DFT results

r²SCAN gives tetragonal Au4 Mg1 Ti1 in P4/mmm, No. 123 an a of 3.418 Å, a c lattice constant of 8.799 Å, a crystallographic density Dx of 13.89 g/cc, a nearest-neighbor distance averaged over all atoms of 2.795 Å and a minimum nearest-neighbour distance of 2.776 Å. PBEsol gives hexagonal B2 Ru3 Tb1 in P6/mmm, No. 191 an a of 5.446 Å and a c lattice constant of 2.983 Å. In experiments on B2 Ru3 Tb1 (P6/mmm), a = 5.485 Å (hexagonal CeCo3B2 type). r²SCAN predicts that cubic Cs2 I6 Ta1 in Fm-3m, No. 225 has an a of 11.66 Å. r²SCAN gives arsenic at the nitrogen position (As_N) (site 3 of 4) in trigonal Al3 Ga3 N4 P2 in P3m1, No. 156 (substituted fraction x = 1/12) an a of 3.401 Å, a c lattice constant of 16.91 Å, a ⟨dNN⟩ (dopant site, 4-fold coordination) of 2.354 Å and a relative change in mean atomic volume of 4.155 %. r²SCAN gives indium at the antimony position (In_Sb) in trigonal Ca2 Pd6 Sb3 in P31m, No. 157 (substituted fraction x = 1/9) an a of 7.662 Å, a c lattice constant of 4.525 Å, a ⟨dNN⟩ (dopant site, 5-fold coordination) of 2.650 Å and a relative change in mean atomic volume of -0.383 %. r²SCAN+rVV10 gives Pb6S4SeTe in Cm an a of 14.78 Å, a unit-cell edge length b of 4.209 Å and a c lattice constant of 12.82 Å. PBEsol gives orthorhombic Fe2 Hf1 O6 Pb1 in Amm2, No. 38 (remark: not the ground state) an a of 6.828 Å, a unit-cell edge length b of 5.850 Å and a c lattice constant of 8.888 Å. r²SCAN gives gold at the silicon position (Au_Si) (site 2 of 2) in alpha-Si3N4 (substituted fraction x = 1/12) an a of 7.916 Å, a c lattice constant of 5.534 Å, a ⟨dNN⟩ (dopant site, 4-fold coordination) of 2.080 Å and a relative change in mean atomic volume of 3.258 %. HSE06 predicts that lead at the silicon position (Pb_Si) in hexagonal O2 Si1 in P6322, No. 182 (substituted fraction x = 1/12) has an a of 5.127 Å, a c lattice constant of 8.693 Å, a ⟨dNN⟩ (dopant site, 4-fold coordination) of 2.000 Å and a relative change in mean atomic volume of 3.551 %. r²SCAN predicts that orthorhombic Al1 Y4 Zn3 in Pmmm, No. 47 has an a of 3.569 Å, a unit-cell edge length b of 5.065 Å and a c lattice constant of 10.13 Å. r²SCAN predicts that Sc6NbO12 in R-3 has an a of 9.281 Å and a c lattice constant of 8.729 Å. PBEsol gives gold at the silver position (Au_Ag) in monoclinic Ag4 Al1 in C2/m, No. 12 (substituted fraction x = 1/24) an a of 9.012 Å, a unit-cell edge length b of 4.043 Å, a c lattice constant of 6.326 Å, a ⟨dNN⟩ (dopant site, 12-fold coordination) of 2.848 Å and a relative change in mean atomic volume of 0.033 %.